Compound  Theory  Remark  W_sep [J/m^2]
Cr2AlC (0001) [P63/mmc]/AlSb (111)A [F-43m] stack, coincidence cell 3  r²SCAN+rVV10  this method failed a lab check: work of separation  3.14